[r2SCAN] hexagonal Mg3Rh2NiIn3 (P-62m), Mg_Rh^{×} center, pure-element reservoirs, 27-atom supercell: formation energy = 1.1 eV
[HSE06] monoclinic CdHg3ZnS5 (Cm), V_S^{×} center (site 3 of 5), pure-element reservoirs, 30-atom supercell (remark: doubtful: it includes the strain energy of another functional's geometry): formation energy = 1.6 eV
[MACE-MPA-0 (machine-learned potential)] Ta3Pd (Pm-3n), neutral C interstitial, 32-atom cell, Pd-rich: formation energy = 0.9 eV
[r²SCAN+SOC] GaAl3B2P6 (C2), neutral Al vacancy (site 1 of 3), 36-atom cell, from the pure elements (remark: doubtful: it includes the strain energy of another functional's geometry): formation energy = 3.8 eV
[PET-OMAD-S (machine-learned potential)] Ga4PAs3 (Pm), neutral As-on-P antisite (site 2 of 2), 32-atom cell, from the pure elements: formation energy = 0.2 eV
[HSE06] rhombohedral Nb2Ti3C5 (R-3m), N_i^{×} center, pure-element reservoirs, 40-atom supercell (remark: doubtful: it includes the strain energy of another functional's geometry): formation energy = 3.7 eV
[PET-OMAD-S (machine-learned potential)] monoclinic Au3In4 (C2/m), Au_i^{×} center, supercell of 28 atoms, under gold-rich conditions (remark: doubtful): formation energy = 0.2 eV
[r2SCAN] tetragonal IrNiSi (P4/nmm), Ir_Ni^{×} center, pure-element reservoirs, 24-atom supercell: formation energy = 0.6 eV
[BEEF-vdW] tetragonal LaCu2O4 (I4_1/a), V_La^{×} center, pure-element reservoirs, 28-atom supercell (remark: doubtful: it includes the strain energy of another functional's geometry): formation energy = 10.5 eV
[r2SCAN] orthorhombic Zn8S4Se3Te (Pmm2), V_Se^{×} center (site 2 of 2), pure-element reservoirs, 32-atom supercell: formation energy = 3.7 eV
[r2SCAN] monoclinic MgLu2TiO6 (P2_1/c), V_Ti^{×} center, pure-element reservoirs, 40-atom supercell: formation energy = 16.0 eV
[HSE06] tetragonal K3CrO8 (I-42m), O_i^{×} center, pure-element reservoirs, 24-atom supercell (remark: doubtful: it includes the strain energy of another functional's geometry): formation energy = 1.6 eV